First-principles data

monoclinic HfO2, In-for-Hf substitution, net spin moment: 1 μB for charge 0, 0 μB for charge -1 / HISS (remark: the same atoms are lower as another defect) / total mass-weighted distortion ΔQ (0/-1): 3.45 amu^½ Å / maximum displacement of any atom between the q = 0 and q = -1 geometries: 0.18 Å